First-principles data

Formula  Symmetry  Functional  Remark  net magnetization [μB per atom]
KVMoF6  #47  r2SCAN+U  -  0.00
NaAl(SO4)2  #5  DFT (r2SCAN)  -  0.00
Ge2H3Br2  R3  r2SCAN+D4  -  0.00
NaLiTe  F-43m  r2SCAN+rVV10  -  0.00
BaAg4Te3  #63  r2SCAN+rVV10  -  0.00
Li7N2F  R-3m  DFT (r2SCAN)  -  0.00
Hf2Re  #194  DFT (PBE)  -  0.00
Dy2CuO4  #64  DFT (PBEsol)  4f moments left out  0.00